Calculated properties

Formula; Space group; System; Theory; Remark; Result
the aqueous cleavage of the Ge-O bond of GeCl3-OGeH3 (a cluster model of GeO2) by HCl; -; 3 further explicit waters, etchant at 1 mol/L, its parts already together, associative path; ωB97M-V/SMD//B3LYP-D4; this method missed its lab check; "in vacuo electronic energy contribution to the free energy of activation at 25 °C -88.3 kJ/mol; implicit solvation term in ΔG‡ (25 °C) 83.8 kJ/mol; zero-point energy contribution to the Gibbs free energy of activation at 25 °C 5.3 kJ/mol; finite-temperature enthalpy correction to the Gibbs free energy barrier (without ZPVE) at 25 °C 4.9 kJ/mol; −TΔS contribution to ΔG‡ at 25 °C 46.3 kJ/mol"
PtAl; P213; random vacancies on the Al sublattice, Al-site fraction 12%, overall site fraction 6.2/100; r2SCAN on PBEsol geometries; -; Fermi-level DOS per atom 0.34 states/(eV atom)
aqueous conversion of [Ca(OH)(H2O)6]⁺ (capped trigonal prismatic, singlet) to [Ca(OH)(H2O)5]⁺ (octahedral, singlet); -; H₂O(l) used to balance the equation; r2SCAN-D4/SMD//B3LYP-D4 with no outer waters; not checked against measurements; change in standard Gibbs free energy at 25 °C -0.3 kJ/mol
Cu; Fm-3m; Ge on Cu's site at the intrinsic stacking fault on (111); PBEsol on r2SCAN geometries; not checked against measurements; ΔE_seg (site adjacent to the fault plane, nearest position, negative = segregation favored) -0.107 eV